SnGe4SiN8 (Pm)
functional: PET-OMAD-S (machine-learned potential)
modulus of rigidity (Hill average): 66.20 GPa
Young's modulus (Voigt–Reuss–Hill average): 171.8 GPa
Poisson's ratio νH in the Hill approximation: 0.297
estimated Vickers hardness (empirical correlation): 9.997 GPa

HfSnO4 (Cmmm), W substituting for Sn, under +1.6% of biaxial strain in the (100) plane ({110} on the underlying tetragonal axes), 1 in 4
functional: PBE
theoretical largest eigenvalue gap in the neighborhood of the Fermi level: 1.693 eV
theoretical HOMO-LUMO gap: 0.143 eV

(001)-oriented cubic CoSe2 surface (Pa-3, cubic), 5.8-Å-thick slab
functional: PBEsol
largest single-site spin moment (m_max): 0.938 μB

Na4Au2SbAs (Amm2)
functional: r2SCAN
theoretical band-gap energy: 0.6 eV